First-principles data

With DFT-PBE, we obtain for a sheet of CoTe2 (+1% biaxial strain in its plane) a D(E) averaged from about 0.2 eV below to about 0.2 eV above EF of 0.731 states/eV per atom, an energy difference ΔE with respect to the unstrained lattice of 1.533 meV atom⁻¹ and an average in-plane stress (tensile positive) of 0.671 N/m.
Calculations on ordered Sc0.5In0.5N in R-3m, No. 166 (-3.6% isotropic strain within the (0001) plane) with DFT-PBEsol yield an a-axis lattice constant of 3.129 Å, a unit cell dimension c of 15.86 Å, a density of 6.953 g/cm^3, a mean nearest-neighbour (NN) spacing of 2.220 Å, a minimum first-shell distance around In of 2.278 Å and a first-shell In bond distance (max.) of 2.278 Å.